With DFT (PBEsol), we obtain for Hf4TiTaSi4 (space group P4/m, no. 83) an average volume per atom of 16.8 A^3/atom.

Calculations on PbSr2 (space group Fm-3m, no. 225) with PET-OMat-S (machine-learned potential) yield a speed of sound (longitudinal, polycrystalline) of 2.889 km s⁻¹, an isotropic aggregate V_S of 1.722 km s⁻¹ and a Debye temperature (elastic) of 160.4 K.

With DFT (PBEsol), we obtain for SnLiRbCl6 (space group P312, no. 149) (ε_biax = +1.6% in the (0001) plane, all other strains zero) a frequency of the lowest Γ-point optical mode (negative values denote imaginary frequencies) of 42.54 1/cm.

With r2SCAN+SOC, we obtain for InRhHf4 (space group P4/mmm, no. 123) an electronic density of states near the Fermi level (within about 0.2 eV) of 0.607 states/eV per atom.